First-principles data

compound  system  theory  remark  r.m.s. radius of the captured electron's orbital in the anion after structural rearrangement [Å]
gaseous InMe2(dmae)  name: (2-dimethylaminoethoxo)dimethylindium  ωB97M-V//ωB97X-D3(BJ)  the ion is at best metastable  2.2